Calculated properties

Formula	Symmetry	Functional	Remark	Result
Ba-Mg-Zn compound BaMg₃Zn₂	No. 191	r²SCAN	-	mean Bader atomic volume of barium 29.9 Å^3; mean Bader atomic volume of magnesium 12.9 Å^3; mean Bader atomic volume of zinc 40.8 Å^3
La₈Sn₃Te₄S	No. 166	r²SCAN+rVV10	-	free-carrier plasma energy without interband screening 2.83 eV; lowest volume plasmon energy E_p 13.43 eV; solar-weighted absorptance of an optically thick sample 64 %; luminous transmittance of a 10 nm thick film 42 %; hyperbolic spectral bandwidth Δ(ħω) 0.00 eV; average interband ε₂ between 800 and 2500 nm 7.3
strontium magnesium oxide (Sr₃MgO)	No. 221	r²SCAN+rVV10	-	bulk modulus 35.0 GPa
LaY2MgO	P4/mmm	r²SCAN	-	product of resistivity and electron mean free path along the least favourable axis 17.0 ×10⁻¹⁶ Ω m²
AgMg₄(AsO₄)₃	No. 122	r²SCAN	-	V_zz(Ag) 2.61 ×10²¹ V/m²; EFG asymmetry parameter η at the Ag site 0.00
CuInI4	I-4	r²SCAN+rVV10	-	average electron effective mass 0.47 m_0
TbFe6Ga6	Immm	r²SCAN	-	E_f -0.3 eV/atom
rubidium potassium sodium bromide (RbKNaBr₃)	No. 11	r²SCAN+rVV10	-	calculated direct gap E_g^dir 4.46 eV
ScRuSn2	I4/mmm	r²SCAN	-	spectral reflectance R(λ) at 450 nm 59 %; spectral reflectance R(λ) at 550 nm 60 %; spectral reflectance R(λ) at 633 nm 60 %; spectral reflectance R(λ) at 650 nm 60 %
Mn-Fe compound MnFe₃	No. 194	r²SCAN	-	E_f 0.2 eV/atom
C18H12CrN3O2	P-1	r²SCAN+rVV10 shifted to the HSE06 gap	-	refractive index at 589 nm for light polarized at 24° to a 1.83; refractive index n at 14° from [010] (λ = 589 nm) 2.27; principal index of refraction at λ = 589 nm with vibration direction 21° from c 2.28
CsSb₄O₆Br	No. 191	r²SCAN+rVV10	-	absolute value of the nuclear quadrupole coupling constant of antimony 412 MHz; frequency of the uppermost Sb NQR line 124 MHz; V_zz(O) 7.79 ×10²¹ V/m²; EFG asymmetry parameter η at the O site 0.79; absolute value of the nuclear quadrupole coupling constant of oxygen 4.82 MHz; frequency of the uppermost O NQR line 1.32 MHz
Ti-Fe-Pd-Al compound Ti₃FePd₂Al₃	No. 189	r²SCAN	-	rigidity modulus 64.4 GPa; Young modulus 168 GPa; Poisson's ratio 0.30; ρ_calc 6.07 g/cm^3; bulk modulus 140 GPa; universal anisotropic index 0.07
CrP3O9	C2/c	r²SCAN+U	-	energy offset ΔE to the next same-spin valence band 0.00 eV
C₁₅H₂₀O₃	No. 2	r²SCAN+rVV10	-	average electron effective mass 11.00 m_0
Cs₃BO₃ (cesium orthoborate)	No. 55	r²SCAN	-	mean Bader atomic volume of cesium 34.1 Å^3; mean Bader atomic volume of boron 1.9 Å^3; mean Bader atomic volume of oxygen 18.1 Å^3
rubidium gadolinium manganese selenide (RbGdMnSe₃)	No. 63	r²SCAN+rVV10	-	V_zz(Rb) 1.19 ×10²¹ V/m²; EFG asymmetry parameter η at the Rb site 0.44; absolute value of the nuclear quadrupole coupling constant of rubidium 3.84 MHz; frequency of the uppermost Rb NQR line 1.98 MHz; V_zz(Gd) 7.08 ×10²¹ V/m²; EFG asymmetry parameter η at the Gd site 0.42
Hf-Co-Ag compound Hf₄CoAg	No. 123	r²SCAN	-	net magnetization 0.0 μB per atom
Ti-Ga-Al compound Ti₅GaAl₂	No. 139	r²SCAN	-	PDOS(E_F) of titanium 3d orbitals per eV per atom of Ti 1.18; PDOS(E_F) of gallium 4s orbitals per eV per atom of Ga 0.009; PDOS(E_F) of gallium 4p orbitals per eV per atom of Ga 0.21; PDOS(E_F) of aluminum 3p orbitals per eV per atom of Al 0.28
6H-perovskite Ba₃ErRu₂O₉	-	r²SCAN	4f levels left out; 4f moments left out	∂E_g/∂p 16.3 meV/GPa; calculated ∂E_g/∂(ln V) -2.18 eV; relative change in magnetic moment per unit volumetric strain, (dM/M)/(dV/V) 0.14; bulk modulus 134 GPa
Y-Pd-Ga compound Y₂Pd₂Ga₃	No. 12	r²SCAN	-	incompressibility 104 GPa
rubidium magnesium fluoride (Rb₃MgF₆)	No. 87	HSE06	-	maximum absolute site-projected moment within F spheres 0.25 Bohr magnetons
MnO₂ (manganese dioxide)	No. 60	r²SCAN+U	-	V_zz(Mn) 0.62 ×10²¹ V/m²; EFG asymmetry parameter η at the Mn site 0.82; absolute value of the nuclear quadrupole coupling constant of manganese 4.98 MHz; frequency of the uppermost Mn NQR line 1.36 MHz; V_zz(O) -10.7 ×10²¹ V/m²; EFG asymmetry parameter η at the O site 0.27
Lu₄N₂S₃	No. 12	r²SCAN+SOC	-	valence-band spin splitting 0.00 meV; spin-splitting coefficient α_VB 0.00 eV Å; spin-orbit-induced spin splitting in the conduction band 0.00 meV; spin-splitting strength α in the conduction band 0.00 eV Å